Simulation summary

1. rhodium (111) surface, bare before adsorption, with 12.1 × 10¹⁴ I atoms/cm² adsorbed, reaction HI(g) → I(surface) + 1/2 H2(g), 0.75 nm^2 surface supercell: RPBE//r2SCAN+rVV10 (remark: r2SCAN+rVV10 missed its lab check; a rebuilt layer, which a real surface needn't reach; r2SCAN+rVV10's magnetism here may be an artefact) integral reaction energy at this coverage, averaged from zero coverage -0.44 eV
2. H-passivated 4H-SiC(0001), one H per surface Si, after H→I exchange of 12.2 atoms per nm², reaction H(surface) + HI(g) → I(surface) + H2(g), 0.98 nm^2 surface supercell: (RPA+rSE)@PBEsol//r2SCAN+rVV10 (remark: r2SCAN+rVV10 missed its lab check on metals; a rebuilt layer, which a real surface needn't reach; on the hexagonally stacked one of this polytype's two terraces) integral reaction energy at this coverage, averaged from zero coverage 0.65 eV